compound & space group & case & method & remark & surface energy [J/m2] \\
\hline
hexagonal SrTiSn$_{3}$ (11$\bar{2}$0) & P6$_{3}$/mmc & film 3.5 angstroms in thickness & HSE06 & doubtful: it includes the strain energy of another functional's geometry & 1.1 \\
tetragonal Ta$_{4}$Rh$_{5}$In (101) & P4/mmm & film 8.5 angstroms in thickness & MACE-MPA-0 (machine-learned potential) & - & 2.2 \\
orthorhombic Co$_{3}$Si (010) & Cmcm & film 11.0 angstroms in thickness & HSE06 & doubtful: it includes the strain energy of another functional's geometry & 0.7 \\
trigonal V$_{3}$CrAl$_{2}$C$_{2}$ (11$\bar{2}$0) & P3m1 & film 4.3 angstroms in thickness & HSE06 & doubtful: it includes the strain energy of another functional's geometry & 2.8 \\
tetragonal BaCdBiF (100) & P4/nmm & film 4.6 angstroms in thickness & HISS+SOC & doubtful: it includes the strain energy of another functional's geometry & 0.4 \\
MgTiIrAl & F-43m & (110) surface, 13.1 Å film & WC & doubtful: it includes the strain energy of another functional's geometry & 1.9 \\
orthorhombic VCr$_{2}$Pt$_{8}$ (001) & Immm & film 5.8 angstroms in thickness & GGA-PBEsol & - & 2.3 \\
monoclinic Ca$_{3}$Zn$_{2}$Si$_{4}$ (010) & C2/m & film 6.1 angstroms in thickness & SOGGA & doubtful: it includes the strain energy of another functional's geometry & 1.2 \\
orthorhombic NbRhPt$_{3}$ (001) & Cmcm & film 5.8 angstroms in thickness & HSE06 & doubtful: it includes the strain energy of another functional's geometry & 2.6 \\
tetragonal SrRh$_{2}$Sn$_{2}$ (101) & I4/mmm & film 8.2 angstroms in thickness & HSE06 & doubtful: it includes the strain energy of another functional's geometry & 1.2 \\
tetragonal LaPtPdGa$_{2}$ (100) & P4/nmm & film 8.6 angstroms in thickness & mBEEF & doubtful: it includes the strain energy of another functional's geometry & 1.1 \\
tetragonal Mg$_{2}$LaPd$_{2}$ (100) & I4/mmm & film 6.2 angstroms in thickness & GGA-PBEsol & - & 1.1 \\
Ir4Cu & I4/m & (101) surface, 9.6 Å film & MACE-MPA-0 (machine-learned potential) & - & 2.7 \\
tetragonal caesium silver bismuth chloride (Cs$_{2}$AgBiCl$_{6}$) & I4/m & (100) face, film 7.5 angstroms in thickness & PET-OMAD-S (machine-learned potential) & - & 0.2 \\
HfN & P63/mmc & (10-10) surface, 5.4 Å film & MS-B86bl & doubtful: it includes the strain energy of another functional's geometry & 2.0 \\
TiCo5 & Cmmm & (100) surface, 3.5 Å film & MEAM (force field) & - & 2.3 \\
tetragonal HfTiSi (001) & P4/nmm & film 14.5 angstroms in thickness & r²SCAN & - & 2.0 \\
orthorhombic HgZnSSe (110) & P222$_{1}$ & film 4.1 angstroms in thickness & AM05 & - & 0.3 \\
cubic samarium dihydride (111) & - & film 9.4 angstroms in thickness & MACE-MPA-0 (machine-learned potential) & - & 0.8 \\
tetragonal Ga$_{5}$P$_{4}$Sb (100) & I$\bar{4}$ & film 17.6 angstroms in thickness & PET-OMAD-S+D3(BJ) (machine-learned potential) & - & 1.3 \\
monoclinic Ca$_{2}$PtAs$_{2}$ (001) & C2/m & film 9.6 angstroms in thickness & r²SCAN & - & 0.6 \\
orthorhombic RbUAuTe$_{3}$ (110) & Cmcm & film 4.2 angstroms in thickness & r²SCAN & doubtful: it includes the strain energy of another functional's geometry & 0.5 \\
tetragonal UBiTe (100) & P4/nmm & film 6.5 angstroms in thickness & SevenNet-0 (machine-learned potential) & - & 0.5 \\
monoclinic Mg$_{8}$Pt$_{2}$Ni (110) & C2/m & film 12.8 angstroms in thickness & WC & doubtful: it includes the strain energy of another functional's geometry & 1.2 \\